Simulation summary

DFT-PBEsol predicts that WHfO5 (space group Pm) (biaxially strained by -1.5% in the (100) plane) has a calculated smallest direct gap of 1.028 eV.
MACE-MPA-0 (machine-learned potential) gives ordered Si0.5Ge0.5 (space group P-6m2) a bulk modulus of 82 GPa.